When RhRu3 in R-3m is calculated with LDA (remark: doubtful: it includes the strain energy of another functional's geometry), the formation energy per atom is 0.11 eV per atom.
We ran PET-MAD-S 1.6 (machine-learned potential) on Pb3Se2Te in Immm and found that its formation energy per atom is -0.62 eV per atom.
When Bi2CuAgLi4 in R3m is calculated with PBEsol+D3(BJ) (remark: doubtful: it includes the strain energy of another functional's geometry), the formation energy per atom is -0.33 eV per atom.
When AlGa2ScO6 in R3 (R3 order with 50% unlike pairs) is calculated with GGA-PBE, the formation energy per atom is -2.47 eV per atom.
When PbGe2C in R3m is calculated with GGA-PBEsol, the formation energy per atom is 0.68 eV per atom.
When V4FeCuO12 in P-1 is calculated with r²SCAN (remark: doubtful: it includes the strain energy of another functional's geometry), the formation energy per atom is -2.21 eV per atom.
When PtSnS4 in P-3m1 is calculated with SevenNet-0 (machine-learned potential) (remark: doubtful: it includes the strain energy of another functional's geometry), the formation energy per atom is -0.33 eV per atom.
When ScInAl2O6 in R32 (R32 order with 0% unlike pairs) is calculated with GGA-PBEsol, the formation energy per atom is -2.82 eV per atom.
When wurtzite beryllium telluride is calculated with SevenNet-0 (machine-learned potential), the formation energy per atom is -0.39 eV per atom.
We ran PW91 on Ga2BiScO6 in R3 (remark: doubtful: it includes the strain energy of another functional's geometry) and found that its formation energy per atom is -2.03 eV per atom.
When In2Al5P2As5 in R3m is calculated with LAK (remark: doubtful: it includes the strain energy of another functional's geometry), the formation energy per atom is -0.55 eV per atom.
We ran MACE-MPA-0 (machine-learned potential) on CoPd3Si8 in Pmmm and found that its formation energy per atom is -0.25 eV per atom.
When AgF2H in R-3m is calculated with SevenNet-l3i5 (machine-learned potential), the formation energy per atom is -1.33 eV per atom.
When Nb2S3Se in P3m1 is calculated with GGA-PBE (remark: doubtful: it includes the strain energy of another functional's geometry), the formation energy per atom is -1.00 eV per atom.
We ran MACE-MPA-0 (machine-learned potential) on AuMg3 in P-6m2 and found that its formation energy per atom is -0.19 eV per atom.
When B1 lutetium monotelluride is calculated with PET-OMat-S (machine-learned potential), the formation energy per atom is -1.09 eV per atom.
When PbGe7 in Pmm2 is calculated with GGA-PBEsol, the formation energy per atom is 0.10 eV per atom.
When SnVSe4 in P2/m is calculated with PBE+D3(BJ), the formation energy per atom is -0.45 eV per atom.
We ran MACE-MPA-0 (machine-learned potential) on GaAlP2 in R3m and found that its formation energy per atom is -0.53 eV per atom.
When LiFePO4 in Fdd2 (spins ferromagnetic) is calculated with GGA-PBE, the formation energy per atom is -1.89 eV per atom. Measurements on LiFePO4 (triphylite, Pnma) find a formation enthalpy of -1616 kJ/mol, or -2.393 eV/atom (298 K).
When NiCo2K3F9 in R-3m is calculated with PBE+U, the formation energy per atom is -2.63 eV per atom.
When Al2GaAsSb2 in P3m1 is calculated with LDA, the formation energy per atom is -0.22 eV per atom.
We ran PBE+U on Fe2CsF7 in I4/mcm and found that its formation energy per atom is -2.79 eV per atom.
When Nb2W2Ta in I4/mmm is calculated with LDA, the formation energy per atom is -0.06 eV per atom.
When Ga2InAlO6 in R3 is calculated with MACE-MPA-0+D3(BJ) (machine-learned potential), the formation energy per atom is -2.27 eV per atom.
When NbSc2SrO6 in R32 is calculated with GGA-PBEsol, the formation energy per atom is -2.96 eV per atom.
We ran MACE-MPA-0 (machine-learned potential) on LuNbO4 (lutetium niobate) in Cmmm and found that its formation energy per atom is -3.21 eV per atom.
When fluorite-type Ga2Au is calculated with r²SCAN, the formation energy per atom is -0.25 eV per atom.
We ran GGA-PBE on Pb2ZnSTe2 in P3m1 and found that its formation energy per atom is -0.31 eV per atom.
We ran GGA-PBEsol on Ni3Fe5 in Cmmm (remark: doubtful: it includes the strain energy of another functional's geometry) and found that its formation energy per atom is 0.02 eV per atom.
When PbTa3S6 in P6_3/mcm is calculated with r2SCAN+rVV10 (remark: doubtful: it includes the strain energy of another functional's geometry), the formation energy per atom is -1.23 eV per atom.
We ran GGA-PBEsol on MnNi6Se8 in Fm-3m (remark: doubtful: it includes the strain energy of another functional's geometry) and found that its formation energy per atom is -0.11 eV per atom.